Q: What does the Boltzmann equation for a metal (r²SCAN, scaled by Ziman's formula, with PBEsol's spin-orbit correction) give for Cu2SrNaSb2 (P-3m1, #164) (spin-orbit: if heavy)?
A: The phonon contribution to the resistivity at 77 K from Ziman's formula with the r2SCAN functional and any spin-orbit coupling (SOC) correction is 2.87 uOhm cm.

Task: estimate the r2SCAN result for a (211) slab of LaO2 (I4/mmm, #139).
Answer: surface energy per unit area 0.10 J/m²

Q: What does anisotropic Eliashberg theory in r²SCAN give for Zr3Mo3SiC5 (R3m)?
A: The Tc within anisotropic Migdal-Eliashberg theory at the r2SCAN level is 15.3 K.

Task: estimate the r2SCAN result for a (118) slab of W2TaB (I4_1/amd, #141).
Answer: surface energy per unit area 3.72 J/m²